First-principles data

At the rev-vdW-DF2 level, Ir(cod) adsorbed on Ir(100) (cod: 1,5-cyclooctadiene) shows a shortest adsorbate-surface Ir-Ir bond length of 2.63 angstrom, a d_max(Ir-C) within the adsorbate of 2.21 angstrom and a longest C–C bond in the adsorbed species of 1.54 angstrom.